Simulation summary

r2SCAN run on Hf3Zr9O4 (space group R32), (10-14) surface finished: work function = 3.43 eV
r2SCAN+rVV10 run on NiAs-type ScTe, (10-12) surface plane finished: work function = 3.22 eV
r2SCAN run on Nb₅Ba₃O₁₅ (space group #127), (101) surface plane finished: work function = 2.88 eV
r2SCAN run on BiInTi₆ (space group #200), (201) surface plane finished: work function = 3.96 eV
PBEsol run on Hg₂Sr₅ (space group #15), (11-1) surface plane finished: work function = 2.64 eV
r2SCAN run on Au2ZnAl2 (space group Pmmn), (100) surface finished: work function = 4.62 eV
r2SCAN run on RuSi2 (space group Cmce), (110) surface finished: work function = 4.96 eV
PBEsol run on Pd₂MgCa₂ (space group #71), (011) surface plane finished: work function = 3.03 eV
r2SCAN run on Al₄Ga₄Mn₄Sc (space group #139), (110) surface plane finished: work function = 4.11 eV
r2SCAN+rVV10 run on TlAgSc₂ (space group #225), (110) surface plane finished: work function = 4.03 eV
PBEsol run on InZnTi₂ (space group #123), (211) surface plane finished: work function = 4.14 eV
r2SCAN run on Zr₂LuN₃ (space group #71), (105) surface plane finished: work function = 1.99 eV
r2SCAN run on Ti2Ge3 (space group Cmce), (101) surface finished: work function = 4.45 eV
r2SCAN run on Ti4MoN4 (space group I4/m), (001) surface finished: work function = 3.02 eV
r2SCAN+rVV10 run on InCd₂Pd₅ (space group #139), (116) surface plane finished: work function = 4.40 eV
r2SCAN+rVV10 run on ZrRhCu2 (space group I4/mmm), (116) surface finished: work function = 4.11 eV